Calculated properties

silver tetrafluoroborate (Pnma, No. 62) by HSE06 → calculated minimum direct energy gap 5.35 eV
BaZrAs2O8 (C2/m, No. 12) by r²SCAN+rVV10 → G-modulus 34 GPa, Young modulus 83 GPa